FeSi-type SnRh was studied in SCAN, where its DOS within ~0.4 eV of E_F equals 0.350 states/eV per atom.